First-principles data

SiC (F-43m, #216), S_Si at the (110) APB, after sliding sideways from the ideal structure, charge 0
functional: HSE06 on r2SCAN geometries
remark: not checked against measurements
segregation energy (on the site nearest the fault plane, negative if bound): -1.886 eV